DFT results

Task: estimate the r2SCAN meta-GGA result for ε-Cu15Si4(111) surface (remark: on the Cu6Si side of (111), C next to Cu, O to Si, at a higher saddle than the lowest, with the bond at 1.44 Å).
Answer: transition-state (TS) energy for CO2 splitting at the r2SCAN level 0.69 eV